Simulation summary

Calculations on hcp Co in P63/mmc with MEAM (force field) (remark: without LO-TO splitting) yield a top zone-centre optical mode of 269 cm⁻¹. Measurements on Pb2O3 (P21/c) find a density of 10.05 g/cm³ (298 K). Calculations on Pb$_{2}$O$_{3}$ in Cmcm with rev-vdW-DF2 yield a unit-cell edge length a of 3.379 Å, a cell length b of 11.15 Å, a unit-cell parameter c of 8.202 Å, a theoretical density of 9.935 g/cm3 and a mean nearest-neighbour (NN) spacing of 2.265 Å. Calculations on La4N3F3 in P2/m (-3% biaxial strain in the (001) plane) with HSEsol yield a theoretical E$_{g}$ (direct) of 1.902 eV. Calculations on Nb$_{4}$VSi in P4/mcc with MACE-MPA-0 (machine-learned potential) yield a heat of formation of -0.2 eV atom⁻¹. With SevenNet-l3i5+D3(BJ) (machine-learned potential), we obtain for LaLiH$_{2}$F$_{2}$ in R3m a minimum optical phonon frequency ω$_{min}$ at the Γ point (imaginary modes negative) of -92.71 cm⁻¹. With DFT (LDA), we obtain for B2 AlRu in Pm$\bar{3}$m (uniaxially strained by -3% along [111]) a minimum optical phonon frequency ω$_{min}$ at the Γ point (imaginary modes negative) of 311.3 cm⁻¹. With DFT-PBE, we obtain for MnNi$_{2}$Zn in Pmmm (under +4.5% shear between [010] and [100]) a mean nearest-neighbour (NN) spacing of 2.479 Å, a minimum first-shell distance around Mn of 2.477 Å and a longest Mn bond length in the first coordination shell of 3.193 Å. With DFT (r2SCAN), we obtain for In$_{4}$AlBN$_{6}$ in P3m1 a theoretical density of 6.110 g/cm3, a mean nearest-neighbour (NN) spacing of 1.939 Å, a unit-cell edge length a of 3.336 Å, a unit-cell parameter c of 16.39 Å and a mean distance between the indium site and the 4 closest atoms of 2.117 Å.